Simulation summary

HSEsol gives ZrMo3S5Te3 (space group P3m1, No. 156) a largest atomic spin magnetic moment of 0.310 Bohr magnetons.